[PBEsol on rescaled r2SCAN geometries] dinickel silicide (Ni₂Si) (#62), Brᵢ migration, at rest Br takes a site of Si and pushes that atom out (remark: not checked against measurements; the whole cell distorts with the interstitial, so it may depend much on the cell's size; the small cell strains the interstitial, raising its energy; the small cell strains the saddle, raising its energy; the whole cell distorts at a saddle, so it may depend much on the cell's size; an unconverged hop may be higher; a lower path may have been missed): activation energy for migration along [010] neglecting zero-point energy = 0.85 eV, diffusion barrier along [010] with r2SCAN zero-point correction = 0.85 eV